{"compound": "gaseous TaCl4(NHMe)", "method": "PBE0-D3(BJ)", "electric dipole moment [D]": 3.16, "E_HOMO [eV]": -8.23, "calculated H-L gap [eV]": 4.99, "ZPE [kJ mol⁻¹]": 156.1, "standard molar entropy at 298 K [J/(mol K)]": 455, "harmonic wavenumber of the most intense infrared absorption [cm⁻¹]": 363}
{"compound": "gaseous Ru(CO)2", "system": "name: dicarbonylruthenium", "method": "ωB97M-V without VV10//ωB97X-D3(BJ)", "μ [D]": 4.46}
{"compound": "gaseous LaI3", "system": "name: lanthanum triiodide", "method": "ωB97M-V without VV10//ωB97X-D3(BJ)", "μ [D]": 0.69}
{"compound": "gaseous Ti(SiMe3)Cl3", "system": "name: trichloro(trimethylsilyl)titanium", "method": "ωB97M-V without VV10//ωB97X-D3(BJ)", "μ [D]": 1.98}
{"compound": "gaseous Cu(OAc)", "system": "name: (acetato)copper", "method": "ωB97M-V without VV10//ωB97X-D3(BJ)", "μ [D]": 2.36}
{"compound": "gaseous CF", "method": "PBE0-D3(BJ)", "electric dipole moment [D]": 0.80, "E_HOMO [eV]": -6.26, "calculated H-L gap [eV]": 3.47, "ZPE [kJ mol⁻¹]": 8.0, "standard molar entropy at 298 K [J/(mol K)]": 213, "harmonic wavenumber of the most intense infrared absorption [cm⁻¹]": 1331}
{"compound": "gaseous RhH(CH2CHCH2)(SiHCl2)(CO)", "method": "ωB97X-D3(BJ)", "dipole moment μ [D]": 4.10}
{"compound": "pair of neutral K and As atoms in vacuum", "system": "lowest electronic state found, positive when As carries the partial positive charge", "method": "scalar-relativistic r²SCAN", "dipole moment with the atoms 1.1 Å apart [D]": -4.76, "dipole moment with the atoms 1.2 Å apart [D]": -4.99, "dipole moment with the atoms 1.3 Å apart [D]": -5.21, "dipole moment with the atoms 1.4 Å apart [D]": -5.42, "dipole moment with the atoms 1.5 Å apart [D]": -5.61, "dipole moment with the atoms 1.6 Å apart [D]": -5.78}
{"compound": "pair of neutral Rh and Ba atoms in vacuum", "system": "lowest electronic state found, positive when Ba carries the partial positive charge", "method": "scalar-relativistic r²SCAN", "dipole moment with the atoms 0.8 Å apart [D]": 1.35, "dipole moment with the atoms 0.9 Å apart [D]": -1.87, "dipole moment with the atoms 1 Å apart [D]": 0.70, "dipole moment with the atoms 1.1 Å apart [D]": 2.30, "dipole moment with the atoms 1.2 Å apart [D]": 3.46, "dipole moment with the atoms 1.3 Å apart [D]": 4.23}
{"compound": "gaseous GaH2(NH2)", "method": "PBE0-D3(BJ)", "electric dipole moment [D]": 0.82, "E_HOMO [eV]": -7.45, "calculated H-L gap [eV]": 6.63, "ZPE [kJ mol⁻¹]": 102.2, "standard molar entropy at 298 K [J/(mol K)]": 264, "harmonic wavenumber of the most intense infrared absorption [cm⁻¹]": 2015}
{"compound": "pair of neutral Co and Ge atoms in vacuum", "system": "lowest electronic state found, positive when Ge carries the partial positive charge", "method": "scalar-relativistic r²SCAN", "dipole moment with the atoms 1.2 Å apart [D]": 1.04, "dipole moment with the atoms 1.3 Å apart [D]": 0.48, "dipole moment with the atoms 1.4 Å apart [D]": -0.07, "dipole moment with the atoms 1.5 Å apart [D]": -0.06, "dipole moment with the atoms 1.6 Å apart [D]": -0.33, "dipole moment with the atoms 1.8 Å apart [D]": -0.69}
{"compound": "pair of neutral S and Bi atoms in vacuum", "system": "lowest electronic state found, positive when Bi carries the partial positive charge", "method": "scalar-relativistic r²SCAN", "dipole moment with the atoms 2.2 Å apart [D]": 2.62}